Calculated properties

amorphous phase of Ta2N, non-spin-polarized; DFT-r2SCAN (remark: not checked against measurements; a learned potential made the glass; rough, from one cell); bulk modulus: 240 GPa
gold [Fm-3m]; DFT-r2SCAN; frozen-ion bulk modulus K (uniform strain): 154 GPa
RuAl [Pm-3m]; DFT-r2SCAN; frozen-ion bulk modulus K (uniform strain): 222 GPa